Q: What does r²SCAN+rVV10 give for amorphous B55N23H22 at 2.413 g/cm³ (remark: a learned potential made the glass; this method failed its lab check; its conductivities tend to be low)?
A: The AF thermal conductivity at 300 K is 1.61 W/mK and the 300 K thermal diffusivity is 0.672 mm²/s.

Task: estimate the r²SCAN result for amorphous germanium-antimony-tellurium-selenium (22 at.% Ge, 18 at.% Sb, 45 at.% Te and 15 at.% Se) (remark: a learned potential made the glass).
Answer: static dielectric constant 30.875

Q: What does r²SCAN+rVV10 give for amorphous Zr₁₁Si₁₀.₃Ti₆.₃Hf₅.₇O₆₆.₇ (remark: a learned potential made the glass)?
A: The amorphous limit of thermal conductivity (Cahill–Pohl) at 300 K is 1.0 W/mK, the κ_min (Cahill-Pohl, high-T limit) is 1.2 W/mK, the longitudinal sound velocity is 5.50 km s⁻¹ and the shear wave velocity is 2.97 km s⁻¹.

Q: What does r²SCAN give for amorphous Nb₁₆.₉Ta₁₁.₇O₇₁.₄ (remark: a learned potential made the glass)?
A: The static dielectric constant is 21.917.

Q: What does r²SCAN+rVV10 give for amorphous La₂₆.₈Mg₁₂.₁Si₂.₉O₅₈.₂ (remark: a learned potential made the glass; this method failed its lab check; its conductivities tend to be low)?
A: The AF thermal conductivity at 600 K is 0.868 W/mK.

Task: estimate the r²SCAN+rVV10 result for amorphous B68H27N5 at 1.439 g/cm³ (remark: a learned potential made the glass).
Answer: harmonic vibrational heat capacity per unit mass at 100 K 0.213 J/g·K, harmonic vibrational heat capacity per unit mass at 150 K 0.443 J/g·K, harmonic vibrational heat capacity per unit mass at 200 K 0.720 J/g·K, harmonic vibrational heat capacity per unit mass at 250 K 1.00 J/g·K, harmonic vibrational heat capacity per unit mass at 300 K 1.26 J/g·K and harmonic vibrational heat capacity per unit mass at 400 K 1.67 J/g·K

Task: estimate the r²SCAN+rVV10 result for amorphous arsenic-antimony-tellurium (22 at.% As, 38 at.% Sb and 40 at.% Te) (remark: a learned potential made the glass; this method failed its lab check; its conductivities tend to be low).
Answer: AF thermal conductivity at 600 K 0.160 W/mK

Task: estimate the r²SCAN+rVV10 result for amorphous Si₁₇.₂Y₁₁.₃Al₈O₆₃.₄ (remark: a learned potential made the glass).
Answer: amorphous limit of thermal conductivity (Cahill–Pohl) at 300 K 1.1 W/mK, κ_min (Cahill-Pohl, high-T limit) 1.3 W/mK, longitudinal sound velocity 5.92 km s⁻¹ and shear wave velocity 3.21 km s⁻¹

Q: What does r²SCAN+rVV10 give for amorphous Zn60Ga40 oxide (remark: a learned potential made the glass)?
A: The electronic dielectric constant εel is 3.83 and the static dielectric constant is 11.6.

Task: estimate the r²SCAN result for C on Al's site in amorphous LaAlO3 (mean over sites) (remark: the same calculation in HSE06 failed its lab check; a learned potential made the glass).
Answer: (+/0) CTL above the VBM 3.70 eV, (0/−) CTL above the VBM 2.53 eV and (+/−) CTL above the VBM 3.11 eV

Q: What does a learned potential give for amorphous Si₃₄.₆Sc₃O₃₉.₉N₂₂.₅?
A: The volumetric mass density is 2.661 g/cc, the atomic density (N) is 77.786 atoms/nm³ and the mean coordination number (CN) of cations is 4.092.

Q: What does r²SCAN+rVV10 give for amorphous Al₁₆.₆Si₁₃.₇Hf₅.₈O₆₃.₉ (remark: a learned potential made the glass)?
A: The harmonic vibrational heat capacity per unit mass at 500 K is 0.704 J/g·K and the harmonic vibrational heat capacity per unit mass at 600 K is 0.743 J/g·K.